First-principles data

Q: What does DFT (PBEsol) give for Zr2V2WRe [C2/m] (+3% shear strain between [010] and [100])?
A: The average nearest-neighbor distance is 2.731 Å, the d_min(V–first shell) is 2.564 Å and the distance from vanadium to the furthest atom in its first coordination sphere is 2.635 Å.

Task: estimate the DFT (PBEsol) result for Ga4PBi2Sb [I-42m, #121] (+4.5% uniaxial strain along [001], other dimensions held).
Answer: average nearest-neighbor distance 2.548 Å, d_min(P–first shell) 2.434 Å and distance from phosphorus to the furthest atom in its first coordination sphere 2.434 Å